First-principles data

Crystal & Space group & System & experimental value & Method & EA [eV] \\
\hline
Al2O3 & C2/c & (010) surface, 8.6 Å film & Al2O3 (phase not stated): electron affinity 1.92 eV & optB86b-vdW & 3.68 \\